According to PBEsol on r2SCAN geometries, lanthanum diffusion via vacancies in MoN (molybdenum mononitride) (space group Pnma, No. 62) (on Mo's site, paired with a vacancy of Mo, axes b < c < a) (remark: the same calculation in r2SCAN missed its lab check; the perfect host can distort, which makes this less sure; a structure wasn't relaxed in its final electronic state) has an extrinsic diffusion activation energy (fixed vacancy concentration) of 2.22 eV. According to PBEsol on r2SCAN geometries, manganese diffusion via vacancies in RuSi (ruthenium monosilicide) (space group Pm-3m, No. 221) (on Ru's site, paired with a vacancy of Ru) (remark: the same calculation in r2SCAN missed its lab check; an upper bound; sensitive to the numerical settings) has an extrinsic diffusion activation energy (fixed vacancy concentration) of 4.36 eV. According to RPBE on r2SCAN geometries, gold diffusion via vacancies in TiRu (space group Pm-3m, No. 221) (on Ru's site, paired with a vacancy of Ru) (remark: the same calculation in r2SCAN missed its lab check; an upper bound) has an extrinsic diffusion activation energy (fixed vacancy concentration) of 3.53 eV. At the RPBE on r2SCAN geometries level, osmium diffusion via vacancies in W2C (tungsten semicarbide) (space group P-31m, No. 162) (on W's site, paired with a vacancy of W) (remark: the same calculation in r2SCAN missed its lab check) shows an extrinsic diffusion activation energy (fixed vacancy concentration) of 2.50 eV. According to r²SCAN, silver diffusion via vacancies in NbSi2 (niobium disilicide) (space group P6222, No. 180) (on Nb's site, paired with a vacancy of Nb) (remark: this method missed its lab check; an upper bound) has an extrinsic diffusion activation energy (fixed vacancy concentration) of 4.55 eV. At the RPBE on r2SCAN geometries level, magnesium diffusion via vacancies in AlSc (space group Pm-3m, No. 221) (on Al's site, paired with a vacancy of Al) (remark: the same calculation in r2SCAN missed its lab check; the whole cell distorts, so it may depend on the cell's size; an upper bound) shows an extrinsic diffusion activation energy (fixed vacancy concentration) of 2.54 eV. At the PBEsol on r2SCAN geometries level, zinc diffusion via vacancies in WC (tungsten carbide) (space group P-6m2, No. 187) (on W's site, paired with a vacancy of W) (remark: the same calculation in r2SCAN missed its lab check) shows an extrinsic diffusion activation energy (fixed vacancy concentration) of 2.72 eV. According to PBEsol on r2SCAN geometries, indium diffusion via vacancies in NbAl3 (niobium trialuminide) (space group I4/mmm, No. 139) (on Al's site, paired with a vacancy of Al) (remark: the same calculation in r2SCAN missed its lab check) has an extrinsic diffusion activation energy (fixed vacancy concentration) of 0.72 eV.